We ran HSE06 ΔSCF on r²SCAN+rVV10 geometries on an O atom (in C13H17HfO; bonded to C and Hf) of reacted Hf(MeCp)2Me(OMe) (split into C13H17ClHfO (with Cl from the slab, with no bond to the surface) and CH3 (on Si)) on silicon (100) surface in the 2×1 reconstruction with one chlorine atom bonded to each dimer atom (coverage 0.42 per nm²) (remark: its lab check passed, but had no case like this; other products may be lower) and found that its core-level O 1s binding energy (from the vacuum level of the adsorbate-free surface, calibrated to one measured line) is 535.93 eV.

When an O atom (neighbours Ga at 2.03 Å (which has 5 O), In at 2.08 Å (4 O), In at 2.14 Å (6 O); 2.39 Å from the defect) at an O vacancy (charge +2; the missing O was bonded to 4 In; nearest metals In at 2.2 Å, In at 2.4 Å, In at 2.6 Å, In at 2.7 Å and In at 3.5 Å) in amorphous In-Ga oxide (In:Ga = 2:1) is calculated with LAK with a full core hole on r²SCAN geometries (remark: such values missed their lab check; a learned potential made the glass), the shift of the onset of the O K-edge absorption (relative to the same atom without the defect) is -0.59 eV and the shift of the centroid of the O K-edge absorption (relative to the same atom without the defect) is -0.37 eV.

We ran r²SCAN+rVV10 on AlN, layered hexagonal, buckling suppressed by constraint, cation-site dopants Ca (16.7%) and Ti (16.7%) (clamped to the wurtzite phase's (0001) plane at +3% biaxial strain, one quasi-random Al32Ca8Ti8N48 cell) and found that its effective coordination number of Al is 4.0, its mean bond length of Al is 1.919 Å, its effective coordination number of Ca is 4.8, its mean bond length of Ca is 2.221 Å, its effective coordination number of Ti is 4.2 and its mean bond length of Ti is 1.956 Å.

When the band of the rock of CH3 bonded to N (mixed with the antisymmetric deformation of CH3 bonded to N; the highest in wavenumber of 3 such; 3 modes per cell) at the reacting site after the step Ge-O-H* + Hf(NMe2)4 → Ge-O-Hf(NMe2)3* + HNMe2 (earlier: GeCl4 binds at O-H and loses Cl as HCl, then H2O replaces the grafted group's Cl with OH, releasing HCl (three times)) on α-cristobalite SiO<sub>2</sub>(101) with a single-silanol density of 4.9 nm⁻² (1.6 nm² cell) is calculated with rev-vdW-DF2 (remark: such values missed their lab check in r2SCAN+rVV10; the product may have lower forms), the harmonic wavenumber (intensity-weighted mean) is 1236 cm-1.

When La/H co-substituted polar orthorhombic HfO<sub>2</sub>, La at 6.25% of the cation sublattice and H at 3.12% of the anion sublattice (stress-free, one quasi-random Hf30La2O62H2 cell) is calculated with HSE06 (remark: not checked against measurements), the lattice constant a is 5.273 Å, the lattice constant b is 5.065 Å and the lattice constant c is 5.099 Å.

We ran PBEsol on HSE06 geometries on Pt on Zr's site in monoclinic ZrO2 (P21/c) (charge +2, spin 1, about C1 symmetry, nucleus: O with 3 Zr at 2.05 to 2.20 Å, 2.76 Å from the atom with the most spin) (remark: a lower, rearranged state exists; the sign means little, as η is near 1) and found that its quadrupole coupling eQVzz/h of ¹⁷O is 0.89 MHz.

We ran PBE0-D3(BJ) on r²SCAN+rVV10 geometries on the reaction Al-O + HF → Al-F + H-O of one molecule with one Al-O bond in MgAl<sub>2</sub>O<sub>4</sub> in the amorphous state (at one 1.76 Å bond picked for a low transition state, with the attacked Al bonded to 4 O, and the leaving O to 2 Al and 1 Mg at angles of 109° and 151° to the bond) (remark: not checked against measurements; a learned potential made the glass; other bonds change too; the search is unsure in glasses with a metal) and found that its energy of the molecule beside the bond before it reacts (relative to the free gas and the empty glass) is -0.48 eV.

When the ligand transfer F* + Al(CH3)3 → CH3* + AlF(CH3)2, which hands CH3 to a top Y atom (originally bonded to 3 O and 3 F) on Y<sub>2</sub>O<sub>3</sub>(111) (bixbyite, Ia-3, fluorinated surface, 3.1 F/nm²) (1.94 nm² cell) is calculated with HSE06-D3(BJ)//r²SCAN+rVV10 (remark: r2SCAN+rVV10 missed its lab check on barriers; a higher saddle may lie on the way; a lower path may exist; the barrier may be largely the molecule's release from another site; the reagent may bind far more strongly at the surface's O; the saddle may be that of another motion), the overall barrier (largest rise from any state to a later one, desorption included) is 2.97 eV.